Calculated properties

PBEsol ΔSCF on r²SCAN+rVV10 geometries run on Ir(111), with a quarter layer of O in fcc hollows (2×2), W atom (in Cl3OW; bonded to O and 3 Cl, and to O and Ir of the surface) of reacted WOCl4 (split into Cl3OW (on Ir and O) and Cl (on Ir)), coverage 0.98 per nm² (remark: not checked against measurements; other products may be lower; less sure for a transition metal in a compound) finished: core-level W 4f7/2 binding-energy shift (relative to W bonded to O and 4 Cl in gaseous WOCl4, after adding the adsorbate-free surface's work function) = -3.33 eV
PBEsol ΔSCF on r²SCAN+rVV10 geometries run on clean Ta(110), W atom (in Cl3W; bonded to 3 Cl, and to 4 Ta of the surface) of the adsorbed product of the step WCl4* → WCl3* + Cl* (earlier: WCl5 dissociates at its bond to Cl), coverage 0.81 per nm² (remark: not checked against measurements; the product may have lower forms; less sure for a transition metal in a compound) finished: core-level W 4f7/2 binding-energy shift (relative to W bonded to 6 F in gaseous WF6, after adding the adsorbate-free surface's work function) = -9.41 eV
HSE06 ΔSCF on r²SCAN+rVV10 geometries run on (2×1)-reconstructed Si0.5Ge0.5(100) with each dimer atom capped by a single H, W atom (in F5W; bonded to 5 F, and to Si of the surface) of the adsorbed product of the step Si-H* + WF6 → Si-WF5* + HF, coverage 0.82 per nm² (remark: not checked against measurements; one random arrangement of the alloy; the product may have lower forms; less sure, as electrons probably drifted into a level that the hole pulls down; less sure for a transition metal in a compound) finished: core-level W 4f7/2 binding-energy shift (relative to W bonded to 6 F in gaseous WF6) = -6.03 eV